First-principles data

1. hcp Ag [P63/mmc]: PET-OMat-S (machine-learned potential) (remark: without LO-TO splitting) highest Γ-point phonon frequency 158 1/cm
2. RuHfSr2O6 [#12], (100) biaxial strain, ε = -1%: PBE net magnetization 0.20 μ_B/atom